DFT results

At the DFT (PBEsol) level, the (100) surface of Ga5As4Sb in Imm2 (4.1 Å film) shows a surface formation energy of 0.5 J/m².
At the DFT (PBEsol) level, the (11-20) surface of Ca2NF in R-3m (7.1 Å film) shows a calculated lowest direct band-gap energy E_dir of 1.054 eV.
At the CHGNet 0.3.0 (machine-learned potential) level, a D022 VPd3(100) slab in I4/mmm, No. 139 (5.7 Å film) shows a surface formation energy of 1.1 J/m².
At the RPBE level, the (11-20) surface of wurtzite AlAs in P63mc (12.1 Å film) shows a valence band maximum below the vacuum level of 5.2 eV. Measurements on AlAs (F-43m) find an ionisation energy of 6 eV.